DFT results

r2SCAN+rVV10 shifted to the HSE06 gap run on C3H4N6O (space group P21/c, No. 14) finished: onset of direct absorption at 1 per μm = 4.37 eV, theoretical onset above band gap = 0.17 eV, onset of direct absorption at 10 per μm = 4.49 eV, direct absorption at 589 nm = 0.00 per μm, efficiency of an ideal solar cell 0.5 μm thick by direct absorption = 0.0 %